{"compound": "gas-phase oxidative addition Ru(PhEt) + CH3CH2I → Ru(C2H5)(PhEt)I", "system": "PhEt: ethylbenzene", "method": "ωB97X-D3(BJ)", "q(Ru) (Hirshfeld, product) [e]": 0.32}
{"compound": "reaction SiH3CH3* → CH3* + SiH3* on Si-terminated IrSi(011) (axes b < a < c) precovered with 3.2 (Cp) per nm²", "system": "1.57 nm² cell", "method": "RPBE//rev-vdW-DF2", "remark": "only an estimate, as no saddle converged; the reactant is unbound in this method, so this means little", "activation energy from the adsorbed reactant [eV]": 3.21}
{"compound": "Si₀.₅Ge₀.₅(100)-(2×1) slab with every dimer atom bonded to a single Cl", "system": "etch step (*Ge)(*GeCl)(*Si)SiCl + H(g) → (*Ge)(*Si)SiHCl + *GeCl• (H• breaking the Si-Ge dimer bond, from the Si side), 1.22 nm² cell", "method": "r2SCAN+rVV10", "remark": "not checked against measurements; one random arrangement of the alloy", "reaction energy from the separated reactants to the product [eV]": -1.37, "E_rxn at the lowest-energy site found, separated reactants → product [eV]": -1.52}
{"compound": "gas-phase reaction CH3CHCHN(CH3)CH3 → CH3CHCHNCH3 + CH3", "method": "rev-vdW-DF2//PBE0-D3(BJ)", "reaction enthalpy ΔrH at T = 298 K [kJ/mol]": 268.2}
{"compound": "gas-phase reaction SbH2(OMe) → SbH + MeOH", "method": "transition-state theory on PBE0-D3(BJ)", "remark": "not checked against measurements; the products need a change of spin", "log10 k∞ (s⁻¹) at 200 °C": -7.6, "log10 k∞ (s⁻¹) at 300 °C": -3.9, "log10 k∞ (s⁻¹) at 400 °C": -1.3}
{"compound": "the gas-phase dissociation TiPhCl3⁺ → TiPhCl2 + Cl⁺", "method": "ωB97M-V//ωB97X-D3(BJ)", "remark": "not checked against measurements", "D(0 K) [eV]": 7.84}
{"compound": "Σ3 [11̄0]((441)/(225)) asymmetric tilt GB of fcc Ir", "method": "r2SCAN meta-GGA", "remark": "not checked against measurements", "work of separation into two free surfaces [J/m²]": 5.20}
{"compound": "uncharged aqueous species [WO₂(C₂H₄NO₂)(OH)(H₂O)]", "system": "octahedral, singlet, ligand bound by 1 amine N and 1 carboxyl O; ligand, in any protonation state: glycinate", "method": "B3LYP-D4/C-PCM with 12 explicit outer waters", "average W–O(carboxyl) bond length [angstrom]": 2.051, "average distance from tungsten to the coordinated amino nitrogen [angstrom]": 2.327, "average W=O bond length [angstrom]": 1.750, "average W–OH bond length [angstrom]": 1.892, "mean W–O(water) bond distance [angstrom]": 2.242, "number of solute–H···OH₂ hydrogen bonds to the outer waters": 4}